DFT results

Crystal	Space group	System	Method	Result
O7 Sb2 Te2	#12	-	GGA-PBEsol	highest phonon frequency at q = 0 for the cell used in the calculation 705.6 1/cm
Cu2 Hf1 Pd5	#12	Pd_Cu^× defect, 32-atom simulation cell	optB88-vdW	DOS within ~0.4 eV of E_F 0.316 states/eV per atom